Simulation summary

CaRhSn5 in P4/mmm / DFT (LDA) / atomic volume: 23.1 Å3/atom
Cd3HgSn4S4 in Cm, [001] axis strained uniaxially by +1% / DFT-HSE06 / atomic volume: 26.0 Å3/atom
ditungsten nitride (W2N) in P63/mmc / DFT-PBEsol / atomic volume: 12.0 Å3/atom
half-Heusler TiPtGe, [111] axis strained uniaxially by +1% / rMS-RPBEl / atomic volume: 17.7 Å3/atom
Ba4SeTe3 in Pmmm, at 1.5 GPa / PET-MAD-S 1.6 (machine-learned potential) / atomic volume: 40.1 Å3/atom
Pt5S3Se5Te2 in P3m1, at 8 GPa / HSE06+D3(BJ) / atomic volume: 17.5 Å3/atom
chalcopyrite cadmium germanium arsenide in I-42d / DFT-r2SCAN / atomic volume: 25.3 Å3/atom
discandium carbide (Sc2C) in P-3m1, (0001) biaxial strain, ε = +1% / DFT-PBEsol / atomic volume: 17.9 Å3/atom
Sc4HfTiIn6 in I4/mmm / DFT-PBEsol / atomic volume: 20.8 Å3/atom
Y2FeZnC in P4/mmm, [110] axis strained uniaxially by +3.6% / DFT-PBEsol / atomic volume: 17.6 Å3/atom
Mo2H in C2/m / DFT-HSE06 / atomic volume: 11.0 Å3/atom
Ti3W3Ge2Si in P-62m / r2SCAN-L / atomic volume: 15.5 Å3/atom